Calculated properties

CaRhGa2 (space group Cmcm, no. 63); the RPA on formation and cohesion (on r2SCAN's orbitals); ACFDT-RPA formation energy -0.62 eV atom⁻¹; cohesive energy in the random-phase approximation 3.78 eV atom⁻¹
Si3B2N6 (space group R-3c); the RPA on formation and cohesion (on r2SCAN's orbitals); ACFDT-RPA formation energy -0.61 eV atom⁻¹; cohesive energy in the random-phase approximation 5.45 eV atom⁻¹
TaVO3F4 (space group P3m1, no. 156); the RPA on formation and cohesion (on r2SCAN's orbitals); ACFDT-RPA formation energy -2.82 eV atom⁻¹
SrLa2SnTe2 (space group P-3m1, no. 164); the RPA on formation and cohesion (on r2SCAN's orbitals) (remark: from white Sn); ACFDT-RPA formation energy -1.54 eV atom⁻¹
Al2ZrO5 (space group Cmcm, no. 63); the RPA on formation and cohesion (on r2SCAN's orbitals) (remark: from hcp Zr); ACFDT-RPA formation energy -3.40 eV atom⁻¹
YPdGe (space group Imm2, no. 44); the RPA on formation and cohesion (on r2SCAN's orbitals); ACFDT-RPA formation energy -1.04 eV atom⁻¹; cohesive energy in the random-phase approximation 4.95 eV atom⁻¹
CsCl-type VMn; the RPA on formation and cohesion (on r2SCAN's orbitals) (remark: from α-Mn); ACFDT-RPA formation energy -0.10 eV atom⁻¹
Mg3MoN4 (space group Pmn2_1, no. 31); the RPA on formation and cohesion (on r2SCAN's orbitals); ACFDT-RPA formation energy -0.86 eV atom⁻¹; cohesive energy in the random-phase approximation 4.55 eV atom⁻¹
beta-SiC; the RPA on formation and cohesion (on r2SCAN's orbitals); ACFDT-RPA formation energy -0.35 eV atom⁻¹; cohesive energy in the random-phase approximation 6.14 eV atom⁻¹; vs observed: formation enthalpy = -65.3 kJ/mol (β, cubic, 298 K), cohesive energy = 6.34 eV per atom (β (cubic))
TiRh4Al3 (space group P4/mmm); the RPA on formation and cohesion (on r2SCAN's orbitals) (remark: from hcp Ti); ACFDT-RPA formation energy -1.04 eV atom⁻¹
SrHfF6 (space group Fm-3m, no. 225); the RPA on formation and cohesion (on r2SCAN's orbitals); ACFDT-RPA formation energy -4.03 eV atom⁻¹; cohesive energy in the random-phase approximation 5.56 eV atom⁻¹
zinc-blende AlP; the RPA on formation and cohesion (on r2SCAN's orbitals); ACFDT-RPA formation energy -0.82 eV atom⁻¹; cohesive energy in the random-phase approximation 4.10 eV atom⁻¹; vs observed: formation enthalpy = -39.8 kcal/mol (298 K), cohesive energy = 198 kcal/mol (zincblende)
ZrNbGe (space group I4/mmm); the RPA on formation and cohesion (on r2SCAN's orbitals) (remark: from hcp Zr); ACFDT-RPA formation energy -0.77 eV atom⁻¹
SrLa3Y3HfO12 (space group P1, no. 1); the RPA on formation and cohesion (on r2SCAN's orbitals); ACFDT-RPA formation energy -3.72 eV atom⁻¹
Ba2Bi (space group I4/mmm, no. 139); the RPA on formation and cohesion (on r2SCAN's orbitals); ACFDT-RPA formation energy -0.95 eV atom⁻¹; cohesive energy in the random-phase approximation 2.98 eV atom⁻¹
NaLi2B3C3 (space group Pnma, no. 62); the RPA on formation and cohesion (on r2SCAN's orbitals); ACFDT-RPA formation energy -0.35 eV atom⁻¹; cohesive energy in the random-phase approximation 5.01 eV atom⁻¹
Ir2MnSn (space group I4/mmm, no. 139); the RPA on formation and cohesion (on r2SCAN's orbitals) (remark: from α-Mn and white Sn); ACFDT-RPA formation energy -0.38 eV atom⁻¹
AlPO4 (space group P2_1, no. 4); the RPA on formation and cohesion (on r2SCAN's orbitals); ACFDT-RPA formation energy -2.86 eV atom⁻¹; cohesive energy in the random-phase approximation 5.59 eV atom⁻¹; vs observed: AlPO4 (phase not stated): formation enthalpy = -1733.8 kJ/mol (single crystal, 298 K)
MnFeB (space group C2/m, no. 12); the RPA on formation and cohesion (on r2SCAN's orbitals) (remark: from α-Mn); ACFDT-RPA formation energy -0.23 eV atom⁻¹
rock-salt SrSe; the RPA on formation and cohesion (on r2SCAN's orbitals); ACFDT-RPA formation energy -2.38 eV atom⁻¹; cohesive energy in the random-phase approximation 4.33 eV atom⁻¹; vs observed: formation enthalpy = -385.8 kJ/mol (298 K), cohesive energy = 191 kcal/mol, or 4.14 eV per atom (298 K)
Al4Si4C7 (space group R-3m, no. 166); the RPA on formation and cohesion (on r2SCAN's orbitals); ACFDT-RPA formation energy -0.25 eV atom⁻¹; cohesive energy in the random-phase approximation 5.61 eV atom⁻¹
Mg5I2O12 (space group R-3); the RPA on formation and cohesion (on r2SCAN's orbitals); ACFDT-RPA formation energy -1.80 eV atom⁻¹; cohesive energy in the random-phase approximation 3.83 eV atom⁻¹
rhombohedral perovskite LaAlO3; the RPA on formation and cohesion (on r2SCAN's orbitals); ACFDT-RPA formation energy -3.64 eV atom⁻¹; vs observed: formation enthalpy = -3588 kJ/mol for La2Al2O6 (298 K)
Zn4Te3Se (space group I-42m, no. 121); the RPA on formation and cohesion (on r2SCAN's orbitals); ACFDT-RPA formation energy -0.68 eV atom⁻¹; cohesive energy in the random-phase approximation 2.36 eV atom⁻¹